compound  space group  system  method  result
InPt$_9$TiHf  I4/mmm  -  r²SCAN  near-Fermi-level density of states (DOS, window half-width ≈ 0.4 eV) 0.393 states/eV per atom
Nb$_3$WSe$_8$  P-6m2  -  vdW-DF2  near-Fermi-level density of states (DOS, window half-width ≈ 0.4 eV) 0.631 states/eV per atom
MgCu2GeTe4  Amm2  -  PBEsol+D3(BJ)  near-Fermi-level density of states (DOS, window half-width ≈ 0.4 eV) 0.419 states/eV per atom
Sn$_5$Zn$_2$Hf$_4$  P2/m  -  r2SCAN+SOC  near-Fermi-level density of states (DOS, window half-width ≈ 0.4 eV) 0.521 states/eV per atom
TaZr2Ru4Ge2Si2  Immm  -  optB88-vdW  near-Fermi-level density of states (DOS, window half-width ≈ 0.4 eV) 0.561 states/eV per atom
W3MoGe2Si6  Pm  +1% uniaxial strain along [010]  r²SCAN  near-Fermi-level density of states (DOS, window half-width ≈ 0.4 eV) 0.123 states/eV per atom; strain energy per atom 1.716 meV per atom; axial stress under uniaxial loading (tensile positive) 4.164 GPa
In$_5$SbAlN$_7$  R3m  -  GGA-PBEsol  near-Fermi-level density of states (DOS, window half-width ≈ 0.4 eV) 0.063 states/eV per atom
HgSn$_2$PbTe$_4$  P2/m  -  GGA-PBEsol  near-Fermi-level density of states (DOS, window half-width ≈ 0.4 eV) 0.361 states/eV per atom